SnSi5Ge6 in C2, biaxial ε∥ = +2%, (010) plane
functional: r2SCAN
lowest Γ-point phonon frequency excluding acoustic modes (imaginary reported as negative): 83.88 1/cm

ordered Mg0.25Cd0.25Zn0.5Te in Pm
functional: PBE+SOC
V/N: 33 Å3/atom

LaScAl2O6 in Imm2
functional: r2SCAN+rVV10
remark: doubtful: it includes the strain energy of another functional's geometry
enthalpy of formation: -3.6 eV/atom

MoReS4, atomically thin sheet, under an in-plane biaxial strain of +3%
functional: r2SCAN+SOC
density of states N(E) averaged over approximately EF ± 0.2 eV: 0.546 states/eV per atom